Computed values

ωB97M-V//ωB97X-D3(BJ) run on gaseous BBr3(SMe2), name: tribromo(dimethyl sulfide)boron (remark: not checked against measurements; DFT may falsely share the charge between the ion's pieces) finished: adiabatic ionization energy (the cation is in loosely held pieces) = 8.94 eV
r2SCAN+rVV10 run on Ge(111) surface with Cl termination, reaction AsH3(g) + Cl* → AsH2* + HCl(g) (exchange with a surface group; the two bonds swap partners) at a surface Ge atom, surface cell area 1.25 nm² finished: zero-point correction to the activation barrier (from the adsorbed state) = 0.00 eV, zero-point correction to the transition-state energy (relative to the separated reactants) = 0.00 eV, zero-point correction to the adsorption energy before reaction = 0.00 eV, zero-point correction to the reaction energy (from the separated reactants to the separated products) = -0.01 eV
DFT (r2SCAN) run on amorphous InGaZnO4 (cooled at 3 K/ps), Ga atom (bonded to 4 O; 2.37 Å from the defect) at interstitial H (charge -1; as a hydroxyl; nearest metals Ga at 2.4 Å, Zn at 2.5 Å, Zn at 2.9 Å, Zn at 2.9 Å and Ga at 3.1 Å) (remark: such values missed their lab check; a learned potential made the glass; metals trap two of the electrons, and in HSE06 such forms are almost never as stable as charge +1) finished: quadrupole coupling C_Q of ⁷¹Ga = -16.9 MHz, field-gradient asymmetry η = 0.31
detailed balance with unit sticking on optB88-vdW//rev-vdW-DF2 run on AlCl3 on Al-terminated Al3Ti(110) (remark: the same calculation in rev-vdW-DF2 missed its lab check on binding energies) finished: log10 of the desorption rate constant in s⁻¹ (200 °C) = -4.6, log10 of the desorption rate constant in s⁻¹ (300 °C) = -1.0, log10 of the desorption rate constant in s⁻¹ (400 °C) = 1.5